Calculated properties

r2SCAN+rVV10 predicts that the band of the Ge-H stretch of GeH bonded to three Si (one mode per cell) at the reacting site after the step Cl* + H* → HCl(g) (with one atom from each of two neighbouring top atoms that aren't dimerised (SiH-Cl and GeH-H); each site atom also has an outer H) on (2×1) Si(001) with H termination everywhere else (2.4 nm² cell) (remark: not checked against measurements; this method's intensities are noisy on Si and Ge, and weak ones by twofold or more; the product may have lower forms) has an infrared intensity (per cell, field normal to the surface) of 27 km/mol.
DFT (PBEsol) gives the band of the Si-O stretch of OH bonded to Si (mixed with the motion of the slab's own bonds; 3 modes per cell) at the reacting site before the step O-H* + SiH3(NiPr2) → O-SiH3* + HNiPr2 on amorphous SiO2 surface with 4.1 OH groups per nm² (1.5 nm² cell) (remark: not checked against measurements; one small patch, and a learned potential made the glass) an infrared intensity (per cell, field normal to the surface) of 160 km/mol.